Crystal; Space group; Case; Theory; Result
trigonal MgZnO₂; P3m1, trigonal; (11-20) surface, 9.9 Å film; BLYP; ionization potential 5.63 eV
monoclinic In₅P₂AsSb₂; Cm, monoclinic; (010) surface, 6.5 Å film; GGA-PBEsol; surface energy 0.56 J/m2
orthorhombic LaTiGe₂; Cmcm, orthorhombic; -; SevenNet-l3i5 (machine-learned potential); volume 22.1 Å³/atom
monoclinic W₂Se₃Te; C2/m, monoclinic; -; MACE-MPA-0+D3(BJ) (machine-learned potential); volume 21.8 Å³/atom